Crystal & Symmetry & Method & Result \\
\hline
rhombohedral Sc$_{8}$As$_{3}$Te$_{4}$S & No. 166 & DFT-r2SCAN & average partial charge on scandium by Bader partitioning 1.60 e; average partial charge on arsenic by Bader partitioning -1.92 e; average partial charge on tellurium by Bader partitioning -1.33 e; average partial charge on sulfur by Bader partitioning -1.70 e \\
BaInBi2 & C2/c & r²SCAN+rVV10 & average partial charge on barium by Bader partitioning 1.27 e; average partial charge on indium by Bader partitioning 0.02 e; average partial charge on bismuth by Bader partitioning -0.65 e \\
MnWMoO6 & Pc & r²SCAN+U & average partial charge on manganese by Bader partitioning 1.62 e; average partial charge on tungsten by Bader partitioning 3.20 e; average partial charge on molybdenum by Bader partitioning 2.42 e; average partial charge on oxygen by Bader partitioning -1.21 e \\
KHgSbBr6 & P312 & r²SCAN+rVV10 & average partial charge on potassium by Bader partitioning 0.85 e; average partial charge on mercury by Bader partitioning 0.80 e; average partial charge on antimony by Bader partitioning 1.45 e; average partial charge on bromine by Bader partitioning -0.52 e \\
tetragonal AlAu$_{8}$ & No. 139 & DFT-r2SCAN & average partial charge on gold by Bader partitioning -0.22 e; average partial charge on aluminum by Bader partitioning 1.77 e \\
monoclinic HgPbCsCl$_{5}$ & No. 15 & r²SCAN+rVV10 & average partial charge on cesium by Bader partitioning 0.88 e; average partial charge on lead by Bader partitioning 1.34 e; average partial charge on mercury by Bader partitioning 0.90 e; average partial charge on chlorine by Bader partitioning -0.63 e \\
tetragonal Co$_{4}$U$_{3}$Ge$_{7}$ & No. 139 & DFT-r2SCAN & average partial charge on uranium by Bader partitioning 1.50 e; average partial charge on cobalt by Bader partitioning -0.43 e; average partial charge on germanium by Bader partitioning -0.40 e \\
monoclinic C$_{26}$H$_{32}$N$_{2}$O$_{13}$ & No. 5 & r²SCAN+rVV10 & average partial charge on carbon by Bader partitioning 0.50 e; average partial charge on hydrogen by Bader partitioning 0.17 e; average partial charge on oxygen by Bader partitioning -1.21 e; average partial charge on nitrogen by Bader partitioning -1.31 e \\
trigonal In$_{2}$Pd$_{3}$CoSe$_{6}$ & No. 164 & DFT-r2SCAN & average partial charge on cobalt by Bader partitioning 0.61 e; average partial charge on palladium by Bader partitioning 0.03 e; average partial charge on indium by Bader partitioning 0.80 e; average partial charge on selenium by Bader partitioning -0.38 e \\
monoclinic PuAcNa$_{2}$O$_{6}$ & No. 14 & r²SCAN+U & average partial charge on sodium by Bader partitioning 0.88 e; average partial charge on actinium by Bader partitioning 2.33 e; average partial charge on plutonium by Bader partitioning 2.76 e; average partial charge on oxygen by Bader partitioning -1.14 e \\
rhombohedral W$_{7}$Ti & No. 166 & DFT-r2SCAN & average partial charge on titanium by Bader partitioning 1.24 e; average partial charge on tungsten by Bader partitioning -0.18 e \\
RhCuSb6 & C2/m & r²SCAN+rVV10 & average partial charge on rhodium by Bader partitioning -0.61 e; average partial charge on copper by Bader partitioning -0.06 e; average partial charge on antimony by Bader partitioning 0.11 e \\